Simulation summary

Formula & Space group & System & Functional & Remark & Result & experiment \\
\hline
rock-salt lead telluride & - & - & HSE06 hybrid DFT & - & computed lowest direct band-gap energy E$_{dir}$ 1.181 eV & smallest direct gap 0.32 eV (rocksalt, 300 K) \\
Zn$_{2}$Hg$_{2}$SeTe$_{3}$ & P3m1 & - & PET-MAD-S 1.6 (machine-learned potential) & without LO-TO splitting & highest-frequency Γ mode without LO–TO splitting 189 1/cm & - \\
SrAuSi & Pmma & - & GGA-PBEsol & without LO-TO splitting & highest-frequency Γ mode without LO–TO splitting 424 1/cm & - \\
Hf$_{2}$BSe MAX phase & - & - & GGA-PBEsol & - & phonon resistivity ρ$_{ph}$ perpendicular to c at T = 300 K 20.66 μΩ·cm; ρ$_{c}$ (phonon-limited, 300 K) 66.92 μΩ·cm; electron-phonon coupling strength λ 0.377; average distance an electron travels between collisions at 300 K 5.846 nm & - \\
Rb$_{4}$MgP$_{2}$ & R-3m & - & SevenNet-0 (machine-learned potential) & - & bulk elastic modulus 13 GPa & - \\
Ti$_{2}$Ag & I4/mmm & - & HSE06 hybrid DFT & without LO-TO splitting & highest-frequency Γ mode without LO–TO splitting 310 1/cm & - \\
Cd$_{3}$Zn$_{2}$S$_{4}$Te & R3m & - & PET-OMat-S+D3(BJ) (machine-learned potential) & - & volume 24.6 Å³ per atom & - \\
MgLa2Zn & P4/mmm & - & MACE-MPA-0 (machine-learned potential) & - & bulk elastic modulus 39 GPa & - \\
Ca$_{2}$La$_{4}$PdPt$_{5}$ & I4/mmm & - & r2SCAN meta-GGA & - & computed band gap E$_{g}$ 0.00 eV & - \\
CsTaO3 & Pm-3m & - & r²SCAN+D3(BJ)-ATM & without LO-TO splitting & highest-frequency Γ mode without LO–TO splitting 433 1/cm & - \\
Ir$_{4}$NiAu & P4/mmm & - & r2SCAN meta-GGA & - & theoretical density 19.98 g/cm^3; nearest-neighbor distance averaged over all atoms 2.641 angstrom; a-axis length 2.731 angstrom; c-axis lattice parameter 11.41 angstrom; average nearest-neighbor distance at the 12-coordinate Ir site 2.708 angstrom & - \\
BaMgAsBr & P4/nmm & (110) in-plane biaxial strain of +2%, no out-of-plane cell relaxation & PET-OMAD-S (machine-learned potential) & - & strain energy 5.110 meV per atom; average of the two in-plane principal stresses (tension taken as positive) 1.360 GPa & - \\
K$_{2}$MgZnF$_{6}$ & Fm-3m & - & DFT-LDA & doubtful: it includes the strain energy of another functional's geometry & E$_{form}$ -3.14 eV/atom & - \\
Cs$_{2}$CdCl$_{3}$I & I4mm & - & r2SCAN meta-GGA & without LO-TO splitting & highest-frequency Γ mode without LO–TO splitting 213 1/cm & - \\
Cu$_{2}$SnGeP$_{4}$ & I-4 & - & PET-OMAD-S (machine-learned potential) & - & E$_{form}$ -0.03 eV/atom & - \\
rutile-type zirconia & - & - & GGA-PBEsol & - & highest zone-center phonon frequency of the computed cell 767.8 1/cm & - \\
ZnSbAs & P3m1 & - & GGA-PBEsol & - & lowest optical phonon frequency at Γ (imaginary shown as negative) 66.62 1/cm & - \\
NaAgCl$_{6}$ & R-3 & - & M11-L & doubtful: the gap is so narrow that the bands may be inverted & harmonic average of the effective mass of holes over crystal directions 3.872 m_0 & - \\
Cu$_{2}$ZnSiSe$_{2}$Te$_{2}$ & Fmm2 & uniaxial [001] strain of +1% & HSE06 hybrid DFT & - & computed lowest direct band-gap energy E$_{dir}$ 1.071 eV; strain energy 0.377 meV per atom; uniaxial normal stress (compression negative) 0.533 GPa & - \\
BaNi$_{3}$ & R-3m & uniaxial [0001] strain of -1% & GGA-PBEsol & - & density of states N(E) averaged over approximately E$_{F}$ ± 0.2 eV 0.913 states/eV per atom; mean Fermi velocity ⟨v$_{F}$⟩ 2.752 10⁵ m/s; strain energy 0.738 meV per atom; uniaxial normal stress (compression negative) -1.281 GPa & - \\
L12 Cu$_{3}$Al & Pm-3m & - & r2SCAN meta-GGA & - & volume 12.1 Å³ per atom & - \\
Ca$_{2}$AuAs & Fm-3m & - & DFT-LDA & - & volume 21.8 Å³ per atom & - \\
GaAlNAs & R3m & +1.2% [0001]/[11-20] shear strain & GGA-PBEsol & - & density of states N(E) averaged over approximately E$_{F}$ ± 0.2 eV 0.161 states/eV per atom; mean Fermi velocity ⟨v$_{F}$⟩ 5.198 10⁵ m/s; ħω_p (directional average) 2.970 eV; direction-averaged ρλ 32.29 10⁻¹⁶ Ω m²; strain energy 0.266 meV per atom; tangential stress 0.445 GPa & - \\
CuAlO2 & I-42d & - & DFT-LDA & - & E$_{form}$ -2.12 eV/atom & - \\
aluminum monotelluride & R-3m & -1.5% biaxial strain parallel to (0001) & PET-OMat-S+D3(BJ) (machine-learned potential) & - & strain energy 3.473 meV per atom; average of the two in-plane principal stresses (tension taken as positive) -1.259 GPa & - \\
GaAgFr$_2$F$_6$ & Fm$\bar{3}$m & under biaxial strain of -0.75% in the (111) plane & GGA-PBEsol & - & strain energy 0.420 meV per atom; average of the two in-plane principal stresses (tension taken as positive) -0.524 GPa & - \\
RbLi2Bi & Fm-3m & - & r²SCAN+D3(BJ) & - & m$_{e}$* 0.11 m_0 & - \\
hcp cadmium & - & - & r2SCAN meta-GGA & doubtful: the k-mesh, or the interpolation on it, may be too coarse & nearest-neighbor distance averaged over all atoms 2.954 angstrom; a-axis length 2.954 angstrom; c-axis lattice parameter 5.873 angstrom & a = 2.979, c = 5.617 Å (hexagonal close-packed) \\
In$_{3}$P$_{2}$ & P-3m1 & - & r2SCAN meta-GGA & - & theoretical density 5.472 g/cm^3; nearest-neighbor distance averaged over all atoms 2.794 angstrom; a-axis length 4.562 angstrom; c-axis lattice parameter 6.842 angstrom; average nearest-neighbor distance at the 7-coordinate P site 2.905 angstrom & - \\
Sc2PdAu3 & P4mm & - & GGA-PBEsol & without LO-TO splitting & highest-frequency Γ mode without LO–TO splitting 246 1/cm & - \\
Hf$_{2}$Zr$_{3}$Rh & R-3m & - & r2SCAN meta-GGA & - & volume 21.3 Å³ per atom & - \\
vanadium phosphide & I4$_{1}$md & - & PET-OMAD-S (machine-learned potential) & - & lowest optical phonon frequency at Γ (imaginary shown as negative) 233.9 1/cm & - \\